First-principles data

| formula | symmetry | system | method | remark | result |
|---|---|---|---|---|---|
| surface reaction N2H4(ads) → 2 NH2(ads) on Ir(111) with 1.9 preadsorbed Cp ligands per nm² | - | supercell area of 1.61 nm² | harmonic transition-state theory on rev-vdW-DF2 | this method missed its lab check on clean surfaces' barriers; the layer has a lower arrangement that the search missed | log10 of the forward rate coefficient in s⁻¹ at 200 °C 8.7; log10 of the forward rate coefficient in s⁻¹ at 300 °C 9.3; log10 of the forward rate coefficient in s⁻¹ at 400 °C 9.7 |
| HfZrO4 | Pc | H_i–Y_Zr complex, polar orthorhombic phase, Hf and Zr in alternate (001) planes, charge -1, spin 1/2, about C1 symmetry, nucleus: Zr with 7 O at 2.11 to 2.28 Å and 1 H at 2.50 Å, with the most spin | r2SCAN on HSE06 geometries | hardly checked against measurements for such a metal; this charge is never the stable one; much of the isotropic part may be the PAW potential's error; the isotropic part is numerically unsure by about 3 MHz; the orbital term is left out, and may be large; the isotropic part lacks core polarization; in a test radical the isotropic part was over 25% off the all-electron value | ⁹¹Zr isotropic hyperfine coupling constant 34.0 MHz |
| second transition state in the aqueous cleavage of the Si-Si bond of SiF3-SiH2CH3 (a cluster model of carbon-doped silicon) by HF | - | 3 further explicit waters, etchant at 1 mol/L, associative path; at this point: Si-Si breaks and 2 H transfers | B3LYP-D4/C-PCM | - | interatomic distance r(Si-Si) for the bond to the departing group 2.532 Å; magnitude of the imaginary frequency ν‡ 1370 cm⁻¹ |
| gaseous In(CH3C(O)O)Cl2 | - | - | ωB97X-D3(BJ) | - | electric dipole moment 3.58 D |
| one N atom replacing one O atom in amorphous In-Ga-Zn oxide (In:Ga:Zn atomic ratio 2:2:1) | - | O site, first coordination shell in the undefected structure: 2 Ga (1.86, 1.92 Å) + 1 In (2.17 Å) | DD-PBE0 | a learned potential made the glass; not checked against measurements, and a related check on crystals missed; a single hole may be bound too weakly; one site in one model | (0/+) thermodynamic transition level below the conduction band edge 1.31 eV; (0/+) thermodynamic transition level above the valence band edge 2.13 eV |
| cleavage of the Al–As bond by HF in water for the Al(OH)2(H2O)-AsH2 cluster model of AlAs | - | 3 additional explicit H₂O, etchant at 1 mol L⁻¹, alternative pathway (direct, no adduct) rather than the lowest found | LC-ωPBE-D3(BJ)/SMD//B3LYP-D4 | this method missed its lab check; the metal has fewer neighbors than in many solids, so may react far more easily than its film; the metal may hold too few waters; ωB97M-V's barriers on metals are below measured ones | effective activation Gibbs energy at 25 °C (maximum rise above the lowest preceding minimum, reactants included) 34.4 kJ mol⁻¹ |
| a-SiO2 (4.1 OH/nm²) | - | band of the Si-O stretch of OH bonded to Si (mixed with the Si-O stretch of O bonded to Hf and Si; the higher in wavenumber of 2 such; one mode per cell) at the reacting site after the step O-H* + O-HfI3* → (O)2HfI2* + HI (earlier: HfI4 binds at O-H and loses I as HI), 1.5 nm² surface cell | PBEsol | not checked against measurements; one small patch, and a learned potential made the glass; the product may have lower forms | integrated IR absorption intensity per cell, polarised along the surface normal 49 km/mol |
| amorphous oxide with a metal composition of In:Ga:Zn = 1:4:1 | - | O atom (bonded to 1 In, 2 Ga and 1 Zn; 3.63 Å from the defect) at an O vacancy (charge 0; the missing O was bonded to 1 In, 1 Ga and 1 Zn; nearest metals In at 2.3 Å, Zn at 2.3 Å, Ga at 2.6 Å, Ga at 2.6 Å and Zn at 3.2 Å) | LAK on r2SCAN geometries | such values missed their lab check; a learned potential made the glass; it may ionize in a larger cell; includes a lasting rearrangement of the glass | C_Q (e²qQ/h) of ¹⁷O 3.57 MHz |
| gas-phase ion-pair formation e⁻ + Cu(acac)(py) → Cu(py)⁺ + acac⁻ + e⁻ | - | acac: acetylacetonato, py: pyridine | PBE0-D3(BJ)//ωB97X-D3(BJ) | not checked against measurements | minimum energy thermochemically required for the reaction at 0 K 6.79 eV |
| In-Ga-O in the amorphous phase (In:Ga at. ratio 1:1) | - | O atom (bonded to 1 In and 2 Ga; 3.20 Å from the defect) at an O vacancy (charge +2; the missing O was bonded to 3 Ga; nearest metals Ga at 2.2 Å, Ga at 2.2 Å, Ga at 2.8 Å, Ga at 2.9 Å and Ga at 3.5 Å) | HSE06 on r2SCAN geometries | such values missed their lab check; a learned potential made the glass | C_Q (e²qQ/h) of ¹⁷O 3.83 MHz |
| cubic Y2O3 | Ia-3 | N_O defect, total magnetization (μB): 1 for q = +2, 0 for q = +1 | HSE06 | one charge is never the lowest (negative U); the spin is unsure; the host also self-traps holes; such barriers missed their lab check, and real ones can be far lower | classical h⁺ capture barrier (CCD curve crossing, q_initial = +1) 0.10 eV; hole capture barrier from Marcus theory (initial charge state +1) 0.11 eV |
| In-Ga-O in the amorphous phase (In:Ga at. ratio 1:2) | - | O atom (bonded to 1 In and 2 Ga; to 2 In and 2 Ga without the defect; 3.15 Å from the defect) at interstitial H (charge +1; as a hydroxyl; nearest metals Ga at 2.4 Å, Ga at 2.5 Å, In at 3.0 Å, Ga at 3.2 Å and Ga at 3.3 Å) | r²SCAN | not checked against measurements; a learned potential made the glass; includes a lasting rearrangement of the glass; without the cell's charged background, about 0.2 eV higher per unit of positive charge; with the core hole its sign may differ | initial-state chemical shift of the O 1s binding energy from its mean in the defect-free film -0.58 eV; O 1s BE shift (initial state only, same atom, defective minus pristine) -0.61 eV |
| hexafluorobutadiene adsorbed on chlorinated rutile TiO2(110), with 2.6 terminal Cl and 2.6 bridging Cl per nm² | - | coverage 0.87 per nm², intact | r2SCAN+rVV10 | - | Bader charge on the adsorbate (net, positive for electron loss) -0.01 e; VL shift upon adsorption -0.70 eV |
| aqueous conversion of [Cu(C4H2O4)(H2O)2]⁻ (T-shaped, singlet, ligand bound by 1 carboxyl O) to [Cu(C4H3O4)(OH)]⁻ (linear, singlet, ligand bound by 1 carboxyl O, protonated at carboxyl O) | - | balanced by liquid water; ligand, in any protonation state: maleate | LC-ωPBE-D3(BJ)/SMD//B3LYP-D4 with no outer waters | not checked against measurements | standard-state Gibbs free energy change (25 °C) -5.1 kJ mol⁻¹ |
| (010) surface of NiSi (indexed in Pnma with b as the shortest axis), initially clean, following adsorption of 21.3 oxygen atoms per nm² | - | removal of one surface atom as NiO(g), 1.13 nm² supercell | rev-vdW-DF2//r2SCAN+rVV10 | not checked against measurements; a rebuilt layer, which a real surface needn't reach; an upper bound; the starting surface has a lower form | lowest removal energy found among the sites, with any ligands supplied by the surface 8.46 eV |
| gas-phase oxygen atom transfer reaction CoCl2 + N2O → CoOCl2 + N2 | - | - | PBE0-D3(BJ)//ωB97X-D3(BJ) | the same calculation in ωB97M-V missed its lab check on transition metals' reaction enthalpies | H(products) − H(reactants) at 298 K 52.2 kJ mol⁻¹ |